Task: estimate the PBEsol+D3(BJ) result for In3Ga2Al3P3N5 in Cm, No. 8 (remark: doubtful: it includes the strain energy of another functional's geometry).
Answer: E_mix (ref. In3Ga2Al3P8 and In3Ga2Al3N8, both Cm) 197.4 meV/atom

Task: estimate the GGA-PBEsol result for In3Ga2Al3P7N in Cm.
Answer: E_mix (ref. In3Ga2Al3P8 and In3Ga2Al3N8, both Cm) 79.30 meV/atom